Relaxed structures from a DFT study of Si on Ga's site next to Zn on Ga's site in GaP (F-43m)

They can include metastable forms, forms that only their symmetry keeps from distorting, and reference structures, such as a clean host or a free molecule. Many lattices were held, and may come from another functional. Learned potentials proposed many of the starting structures, and made any amorphous part.

A supercell with the defect (30 Ga, 32 P, 1 Si and 1 Zn atoms), relaxed in r2SCAN:
64
Lattice="0 0 10.9039 0 10.9039 0 -10.9039 0 0" pbc="T T T"
Ga -5.448 5.443 0.001
Ga -2.718 8.174 0.001
P -9.544 1.366 1.361
P -4.103 1.363 1.358
P -6.814 4.075 1.356
P -1.363 4.089 1.359
P -9.54 6.83 1.358
P -4.087 6.813 1.364
P -6.814 9.541 1.369
P -1.35 9.54 1.356
Ga -8.184 0.006 2.72
Ga -2.724 0.001 2.728
Ga -5.45 2.734 2.723
Ga -0.005 2.73 2.728
Ga -8.179 5.449 2.728
Ga -2.724 5.449 2.725
Ga -5.449 8.175 2.73
Ga -0.008 8.176 2.722
P -6.813 1.365 4.078
P -1.352 1.363 4.106
P -9.541 4.078 4.106
P -4.09 4.088 4.088
P -6.815 6.824 4.104
P -1.362 6.816 4.088
P -9.543 9.539 4.078
P -4.098 9.541 4.104
Ga -5.454 0.031 5.456
Ga -8.163 2.706 5.464
Ga -2.711 2.754 5.461
Ga -0.03 5.437 5.461
Ga -5.449 5.454 5.453
Ga -8.21 8.179 5.456
Ga -2.727 8.176 5.454
Ga -10.883 10.89 5.464
P -4.075 1.364 6.816
P -6.822 4.098 6.816
P -1.345 4.071 6.827
P -9.543 6.801 6.815
P -4.098 6.824 6.822
P -1.371 9.548 6.817
P -9.497 1.32 6.866
P -6.85 9.575 6.86
Ga -5.455 2.726 8.15
Ga 0 8.181 8.15
Si -8.185 0.007 8.154
Ga -2.719 0.012 8.202
Zn -10.9 2.722 8.196
Ga -8.19 5.445 8.202
Ga -2.712 5.438 8.16
Ga -5.451 8.177 8.202
P -6.865 1.322 9.495
P -1.368 1.375 9.529
P -9.553 4.093 9.529
P -4.093 4.075 9.542
P -6.81 6.811 9.543
P -1.348 6.819 9.542
P -4.085 9.536 9.544
P -9.5 9.59 9.496
Ga -0.027 0.043 10.886
Ga -2.719 2.707 10.896
Ga -8.223 2.752 10.886
Ga -10.883 5.445 10.896
Ga -8.157 8.183 10.898
Ga -5.456 10.884 10.898

A supercell with the defect (30 Ga, 32 P, 1 Si and 1 Zn atoms), relaxed in HSE06:
64
Lattice="0 0 10.9039 0 10.9039 0 -10.9039 0 0" pbc="T T T"
Ga -5.448 5.444 0.001
Ga -2.718 8.174 0.001
P -9.543 1.365 1.361
P -4.105 1.363 1.358
P -6.814 4.075 1.356
P -1.363 4.089 1.359
P -9.54 6.831 1.358
P -4.087 6.813 1.364
P -6.815 9.541 1.369
P -1.349 9.54 1.356
Ga -8.183 0.005 2.721
Ga -2.723 0.001 2.728
Ga -5.45 2.732 2.723
Ga -0.004 2.729 2.728
Ga -8.179 5.449 2.728
Ga -2.723 5.449 2.726
Ga -5.449 8.175 2.73
Ga -0.006 8.176 2.723
P -6.813 1.365 4.078
P -1.352 1.363 4.106
P -9.541 4.078 4.106
P -4.092 4.089 4.087
P -6.816 6.825 4.103
P -1.362 6.817 4.086
P -9.543 9.539 4.078
P -4.098 9.542 4.103
Ga -5.453 0.03 5.457
Ga -8.162 2.705 5.465
Ga -2.713 2.754 5.46
Ga -0.028 5.438 5.46
Ga -5.45 5.453 5.454
Ga -8.209 8.18 5.457
Ga -2.727 8.175 5.453
Ga -10.883 10.888 5.465
P -4.075 1.364 6.815
P -6.822 4.098 6.816
P -1.351 4.077 6.821
P -9.542 6.801 6.815
P -4.1 6.827 6.821
P -1.372 9.548 6.816
P -9.49 1.312 6.864
P -6.852 9.578 6.862
Si -8.182 0.004 8.155
Ga -2.72 0.01 8.203
Zn -10.9 2.722 8.195
Ga -5.455 2.725 8.15
Ga -8.188 5.446 8.202
Ga -2.714 5.44 8.16
Ga -5.452 8.178 8.203
Ga 0.001 8.181 8.15
P -6.867 1.319 9.493
P -1.372 1.37 9.534
P -9.549 4.099 9.534
P -4.094 4.075 9.541
P -6.81 6.813 9.543
P -1.35 6.82 9.541
P -4.087 9.536 9.544
P -9.496 9.593 9.492
Ga -0.024 0.042 10.887
Ga -2.72 2.706 10.897
Ga -8.221 2.751 10.887
Ga -10.885 5.446 10.898
Ga -8.158 8.183 10.898
Ga -5.457 10.885 10.898

A supercell with the defect (30 Ga, 32 P, 1 Si and 1 Zn atoms), relaxed in PBEsol:
64
Lattice="0 0 10.9039 0 10.9039 0 -10.9039 0 0" pbc="T T T"
Ga -5.448 5.444 0.001
Ga -2.718 8.174 0.001
P -9.544 1.366 1.361
P -4.103 1.363 1.358
P -6.814 4.075 1.356
P -1.363 4.089 1.358
P -9.541 6.83 1.358
P -4.086 6.812 1.364
P -6.814 9.54 1.369
P -1.349 9.54 1.356
Ga -8.184 0.006 2.72
Ga -2.724 0 2.727
Ga -5.451 2.733 2.723
Ga -0.004 2.73 2.728
Ga -8.178 5.45 2.727
Ga -2.723 5.449 2.726
Ga -5.449 8.175 2.73
Ga -0.007 8.176 2.723
P -6.814 1.365 4.078
P -1.353 1.364 4.105
P -9.542 4.079 4.105
P -4.09 4.088 4.088
P -6.815 6.824 4.103
P -1.362 6.816 4.088
P -9.543 9.54 4.078
P -4.098 9.541 4.103
Ga -5.454 0.03 5.456
Ga -8.164 2.706 5.464
Ga -2.711 2.755 5.462
Ga -0.028 5.437 5.462
Ga -5.449 5.453 5.454
Ga -8.208 8.18 5.456
Ga -2.727 8.175 5.454
Ga -10.884 10.89 5.464
P -4.073 1.363 6.815
P -6.822 4.098 6.816
P -1.342 4.068 6.83
P -9.541 6.799 6.815
P -4.097 6.823 6.822
P -1.371 9.548 6.816
P -9.506 1.328 6.866
P -6.846 9.573 6.858
Ga -5.454 2.725 8.15
Ga 0.001 8.18 8.15
Si -8.187 0.009 8.153
Ga -2.719 0.011 8.203
Zn -10.901 2.723 8.196
Ga -8.189 5.445 8.203
Ga -2.712 5.438 8.161
Ga -5.45 8.176 8.202
P -6.863 1.325 9.499
P -1.365 1.379 9.525
P -9.557 4.091 9.525
P -4.092 4.074 9.542
P -6.81 6.811 9.544
P -1.348 6.818 9.542
P -4.085 9.536 9.544
P -9.503 9.589 9.499
Ga -0.027 0.044 10.886
Ga -2.719 2.706 10.896
Ga -8.223 2.753 10.885
Ga -10.884 5.445 10.896
Ga -8.159 8.183 10.898
Ga -5.457 10.885 10.899

A supercell with the defect (30 Ga, 32 P, 1 Si and 1 Zn atoms), relaxed in RPBE:
64
Lattice="0 0 10.9039 0 10.9039 0 -10.9039 0 0" pbc="T T T"
Ga -5.448 5.444 0.001
Ga -2.718 8.174 0.001
P -9.543 1.365 1.361
P -4.104 1.362 1.358
P -6.815 4.074 1.354
P -1.363 4.089 1.359
P -9.54 6.83 1.358
P -4.086 6.812 1.365
P -6.815 9.541 1.369
P -1.348 9.541 1.355
Ga -8.184 0.006 2.72
Ga -2.724 0 2.727
Ga -5.451 2.733 2.723
Ga -0.004 2.73 2.727
Ga -8.178 5.449 2.727
Ga -2.723 5.449 2.726
Ga -5.449 8.175 2.73
Ga -0.007 8.177 2.723
P -6.814 1.365 4.078
P -1.352 1.363 4.106
P -9.54 4.078 4.106
P -4.09 4.088 4.088
P -6.815 6.824 4.104
P -1.362 6.816 4.088
P -9.543 9.54 4.078
P -4.098 9.541 4.104
Ga -5.455 0.03 5.457
Ga -8.164 2.705 5.466
Ga -2.711 2.754 5.461
Ga -0.028 5.437 5.461
Ga -5.449 5.453 5.454
Ga -8.208 8.181 5.457
Ga -2.727 8.175 5.454
Ga -10.883 10.89 5.466
P -4.073 1.363 6.815
P -6.822 4.098 6.817
P -1.344 4.07 6.829
P -9.54 6.799 6.815
P -4.098 6.825 6.823
P -1.372 9.548 6.817
P -9.497 1.319 6.871
P -6.852 9.578 6.863
Ga -5.455 2.724 8.15
Ga -10.902 8.181 8.15
Si -8.184 0.006 8.154
Ga -2.719 0.01 8.203
Zn -10.899 2.721 8.193
Ga -8.188 5.445 8.203
Ga -2.713 5.439 8.161
Ga -5.452 8.178 8.201
P -6.869 1.319 9.492
P -1.366 1.377 9.527
P -9.555 4.092 9.527
P -4.094 4.074 9.542
P -6.81 6.812 9.544
P -1.348 6.82 9.542
P -4.086 9.536 9.544
P -9.497 9.595 9.492
Ga -0.025 0.044 10.884
Ga -2.72 2.706 10.897
Ga -8.222 2.751 10.884
Ga -10.884 5.446 10.897
Ga -8.161 8.185 10.897
Ga -5.459 10.887 10.897
